crystal & case & functional & remark & core-level Ir 4f7/2 binding energy (from the Fermi level, calibrated to one measured line) [eV] & core-level Ir 4f7/2 binding-energy shift (relative to the substrate's own line) [eV] \\
\hline
0.25 ML O(fcc)/Ir(111)-(2×2) & surface Ir atom (bonded to 9 Ir, and to Si of the adsorbate; 1.2 Å below the adsorbate-free surface's top heavy atom) beside reacted SiH2Cl2 (split into ClHSi (on Ir and O), OH (with O from the slab, with no bond to the surface) and Cl (on Ir)), adsorption density 0.98 nm⁻² & PBEsol ΔSCF on r2SCAN+rVV10 geometries & its lab check passed, but had no case like this; other products may be lower & 60.54 & -0.27 \\